DFT results

amorphous SiO2 with 4.1 OH per nm², band of the scissor of CH2 bonded to C and N (mixed with the antisymmetric deformation of CH3 bonded to C; the lower in wavenumber of 2 such; one mode per cell) at the reacting site before the step O-H* + O-Hf(NEtMe)3* → (O)2Hf(NEtMe)2* + HNEtMe (earlier: Hf(NEtMe)4 binds at O-H and loses NEtMe as HNEtMe), 1.5 nm² cell by r2SCAN+rVV10 (remark: not checked against measurements; one small patch, and a learned potential made the glass) => IR intensity per cell with the field normal to the surface 0.0 km/mol
AlN(10-10), with one NH2 on each top Al and one H on each top N, band of the bend of NH bonded to Al and Hf (mixed with the symmetric N-C stretch of CH3 bonded to N; the higher in wavenumber of 2 such; one mode per cell) at the reacting site after the step N-H* + Hf(NMe2)4 → N-Hf(NMe2)3* + HNMe2, 0.9 nm² cell by DFT-PBEsol (remark: not checked against measurements; the product may have lower forms) => IR intensity per cell with the field normal to the surface 88 km/mol
fully H-covered Si(110) surface (one terminal H per first-layer Si), band of the bend of SiH bonded to three Si (4 modes per cell) at the reacting site after the step Si-H* + SiMe3(NMe2) → Si-SiMe3* + HNMe2, 1.3 nm² cell by rev-vdW-DF2 (remark: not checked against measurements; the product may have lower forms) => IR intensity per cell with the field normal to the surface 1.9 km/mol
β-Si3N4(0001) with NH2 and NH coverages of 6.0 and 6.0 nm⁻², band of the wag of NH2 bonded to Hf and Si (the 2nd highest in wavenumber of 3 such; one mode per cell) at the reacting site before the step N-HfCl3* + NH3 → N-HfCl2(NH2)* + HCl (earlier: HfCl4 binds at N-H and loses Cl as HCl), 1.5 nm² cell by rev-vdW-DF2 (remark: not checked against measurements) => IR intensity per cell with the field normal to the surface 22 km/mol
Ge(001)(2×1)-H, band of the scissor of GeH2 bonded to two Ge (2 modes per cell) at the reacting site before the step H* + H* → H2(g) (with both atoms from the first of two neighbouring top atoms that aren't dimerised (GeH-H and GeH-H); each site atom also has an outer H), 2.6 nm² cell by rev-vdW-DF2 (remark: not checked against measurements) => IR intensity per cell with the field normal to the surface 20 km/mol
hydroxylated monoclinic HfO2(-111) slab carrying 2.3 bridging and 2.3 terminal OH groups per square nanometer, band of the bend of OH bonded to two Hf (the higher in wavenumber of 2 such; 2 modes per cell) at the reacting site before the step O-H* + MoO2Cl2 → O-MoO2Cl* + HCl, 1.3 nm² cell by DFT-PBEsol (remark: not checked against measurements) => IR intensity per cell with the field normal to the surface 0.7 km/mol
hydroxylated α-Al2O3(0001) surface with 15.3 bridging OH groups per nm², band of the O-H stretch of OH bonded to two Al (the higher in wavenumber of 2 such; 7 modes per cell), 1.4 nm² cell by r2SCAN+rVV10 (remark: not checked against measurements) => IR intensity per cell with the field normal to the surface 92 km/mol
OH-terminated wurtzite ZnO(0001) (5.6 bridging OH nm⁻²), band of the O-H stretch of OH bonded to three Zn (one mode per cell) at the reacting site after the step O-H* + MoO2Cl2 → O-MoO2Cl* + HCl, 1.1 nm² cell by rev-vdW-DF2 (remark: not checked against measurements; the slab has an unscreened polarization field; the product may have lower forms) => IR intensity per cell with the field normal to the surface 9.3 km/mol
4H-SiC(0001) passivated with one OH group per surface silicon, band of the antisymmetric deformation of CH3 bonded to Si (6 modes per cell) at the reacting site after the step O-H* + SiMe3(NMe2) → O-SiMe3* + HNMe2, 1.0 nm² cell by r2SCAN+rVV10 (remark: not checked against measurements; an idealized termination; the product may have lower forms) => IR intensity per cell with the field normal to the surface 7.4 km/mol